First-principles data

1. isolated Ru adatom at the A-type step (square microfacet) of Au(111): transition-state theory on RPBE with r2SCAN+rVV10's prefactor (remark: the same calculation in r2SCAN+rVV10 missed its lab check on barriers; the adatom is metastable, as it's lower once it enters or rearranges the surface) intralayer hop rate per path on the terrace, 25 °C 1.7e+09 s⁻¹, intralayer hop rate per path on the terrace, 100 °C 7.2e+09 s⁻¹, intralayer hop rate per path on the terrace, 250 °C 3.8e+10 s⁻¹, intralayer hop rate per path on the terrace, 400 °C 9.4e+10 s⁻¹
2. monoclinic Ga₂O₃, interstitial silicon, q = +4, defect density 1×10²⁰ cm⁻³, without phonon-carrier scattering, orientational average: HSE06 (partly with r2SCAN force constants) + T-matrix and Boltzmann transport (remark: the same calculation in r2SCAN missed its lab check on dopants that give free carriers; the defect's scattering is probably a little low; rough, as a distortion around the defect is nearly unstable) LTC at 300 K with the defect modelled as massless and altering only the interatomic force constants 8.29 W/mK
3. clean (110)-oriented AlAs surface, reaction As(CH3)3(g) → As(CH3)2* + CH3* (dissociative adsorption; As(CH3)2 goes to the As atom and CH3 to the Al atom) at two bonded surface atoms (bare Al and bare As), cell area 1.36 nm²: transition-state theory on rev-vdW-DF2//r2SCAN+rVV10 (remark: r2SCAN+rVV10 missed its lab check on barriers) log10 of the gas-surface reaction rate per available site (s⁻¹) at a reactant partial pressure of 1 Torr and 400 °C -4.1, log10 of the gas-surface reaction rate per available site (s⁻¹) at a reactant partial pressure of 1 Torr and 550 °C -3.0, log10 of the gas-surface reaction rate per available site (s⁻¹) at a reactant partial pressure of 1 Torr and 700 °C -2.3, decadic logarithm of the unimolecular rate constant (s⁻¹) for reaction of the adsorbed complex at 400 °C -0.1, decadic logarithm of the unimolecular rate constant (s⁻¹) for reaction of the adsorbed complex at 550 °C 2.3, decadic logarithm of the unimolecular rate constant (s⁻¹) for reaction of the adsorbed complex at 700 °C 4.0
4. vacancy on the S site of free-standing puckered single-layer SnS: dielectric-dependent range-separated hybrid r2SCAN (remark: a charge is only barely stable; such values missed their lab check) (0/1+) charge transition level above the VBM 1.24 eV, (0/1+) charge transition level below the CBM 1.84 eV, (+1/0) transition level referenced to vacuum -4.43 eV